NbTa<sub>4</sub>C<sub>5</sub>, (100)-oriented slab, ~9 Å thick ({211} of the parent cubic lattice) by r2SCAN -> electronic density of states near the Fermi level (within about 0.2 eV) 0.256 states/eV per atom
monoclinic Ni<sub>3</sub>Fe<sub>2</sub>Mn (space group P2/m), (001) face, 18.2 Å thick by PBEsol -> electronic density of states near the Fermi level (within about 0.2 eV) 1.056 states/eV per atom, spin polarization around the Fermi energy -0.13 %, highest spin moment of any atom 2.819 Bohr magnetons
NbN, (11-20) film, about 9 Å thick, with Ta for the outermost Nb by LDA -> electronic density of states near the Fermi level (within about 0.2 eV) 0.555 states/eV per atom
tetragonal NiPtCo (space group I4mm), (110) face, 5.6 Å thick by PBEsol -> electronic density of states near the Fermi level (within about 0.2 eV) 1.440 states/eV per atom, spin polarization around the Fermi energy -61.14 %, highest spin moment of any atom 1.989 Bohr magnetons
L12 Pt<sub>3</sub>Mn (space group Pm-3m) by revPBE -> electronic density of states near the Fermi level (within about 0.2 eV) 0.779 states/eV per atom, average band velocity magnitude at E<sub>F</sub> 4.228 10⁵ m/s, spin polarization around the Fermi energy 26.07 %, highest spin moment of any atom 3.768 Bohr magnetons [lab value: ordered moment = 3.64 μB (Cu3Au type, for Mn)]
alpha-MoSi<sub>2</sub>, (001) face, 11.8 Å thick by LDA -> electronic density of states near the Fermi level (within about 0.2 eV) 0.384 states/eV per atom
monoclinic ReMo<sub>2</sub>S<sub>3</sub>Se<sub>3</sub> (space group Cm), ultrathin sheet, 1L by r2SCAN+D3(BJ) (remark: doubtful: the average over energy may be far from the value at the Fermi level itself, and can even change the other way) -> electronic density of states near the Fermi level (within about 0.2 eV) 0.501 states/eV per atom
monoclinic Ti<sub>2</sub>HfN<sub>3</sub> (space group C2/c), (010) face, 4.6 Å thick by PBE -> electronic density of states near the Fermi level (within about 0.2 eV) 0.611 states/eV per atom
hexagonal NbTaC<sub>2</sub> (space group P-6m2), (11-20) face, 7.4 Å thick by WC -> electronic density of states near the Fermi level (within about 0.2 eV) 0.544 states/eV per atom
Pt<sub>3</sub>Sc<sub>2</sub>Si<sub>2</sub>, (010)-oriented slab, approx. thickness 9 Å, Hf instead of the outermost Sc by PBE -> electronic density of states near the Fermi level (within about 0.2 eV) 0.390 states/eV per atom
trigonal MnCdTe<sub>2</sub> (space group P-3m1), (11-20) face, 8.1 Å thick by LDA (remark: doubtful) -> electronic density of states near the Fermi level (within about 0.2 eV) 0.198 states/eV per atom, spin polarization around the Fermi energy 36.14 %
B20 NiSi (space group P2<sub>1</sub>3), (001) face, 6.7 Å thick by PBEsol -> electronic density of states near the Fermi level (within about 0.2 eV) 0.377 states/eV per atom
monoclinic MoAs<sub>2</sub> (space group C2/m), (100) face, 7.9 Å thick by PBEsol -> electronic density of states near the Fermi level (within about 0.2 eV) 0.653 states/eV per atom
NiMo, (001)-oriented slab, ~11 Å thick ({001} of the parent tetragonal lattice) by r2SCAN -> electronic density of states near the Fermi level (within about 0.2 eV) 1.465 states/eV per atom
Pt<sub>3</sub>Ti, (111)-oriented slab, approx. thickness 9 Å, Ni instead of the outermost Pt by vdW-DF-cx -> electronic density of states near the Fermi level (within about 0.2 eV) 0.684 states/eV per atom
tetragonal NbHfCN (space group P4/mmm) by PBE -> electronic density of states near the Fermi level (within about 0.2 eV) 0.369 states/eV per atom, average band velocity magnitude at E<sub>F</sub> 7.653 10⁵ m/s
Ti2Ag (space group I4/mmm), (101) surface, 11.4 Å film by PBE -> electronic density of states near the Fermi level (within about 0.2 eV) 1.106 states/eV per atom
rhombohedral ZrHf<sub>3</sub>CN<sub>3</sub> (space group R3m), (11-20) face, 4.9 Å thick by r2SCAN -> electronic density of states near the Fermi level (within about 0.2 eV) 0.506 states/eV per atom
In<sub>2</sub>PAs, (11-20)-oriented slab, ~10 Å thick ({110} of the parent cubic lattice) by PW91 -> electronic density of states near the Fermi level (within about 0.2 eV) 0.552 states/eV per atom
rock-salt VC (space group Fm-3m), (001) face, 10.3 Å thick by revPBE -> electronic density of states near the Fermi level (within about 0.2 eV) 0.559 states/eV per atom
Pt2Si3 (space group P63/mmc), (0001) surface, 6.0 Å film by rev-vdW-DF2 (remark: doubtful) -> electronic density of states near the Fermi level (within about 0.2 eV) 0.375 states/eV per atom
tetrataenite (FeNi) by LDA -> electronic density of states near the Fermi level (within about 0.2 eV) 0.727 states/eV per atom, average band velocity magnitude at E<sub>F</sub> 3.930 10⁵ m/s, spin polarization around the Fermi energy -14.14 %, highest spin moment of any atom 2.396 Bohr magnetons [lab value: Fe0.5Ni0.5 (alloy, Fm-3m): ordered moment = 2.6 μB (for Fe, neutron diffraction and magnetometry)]
trigonal TaTiC (space group P3m1), (11-20) face, 10.7 Å thick by r2SCAN -> electronic density of states near the Fermi level (within about 0.2 eV) 0.715 states/eV per atom
CaFe2PAs (space group I4mm), (100) surface, 3.9 Å film by PBEsol -> electronic density of states near the Fermi level (within about 0.2 eV) 0.987 states/eV per atom, spin polarization around the Fermi energy -37.37 %, highest spin moment of any atom 1.811 Bohr magnetons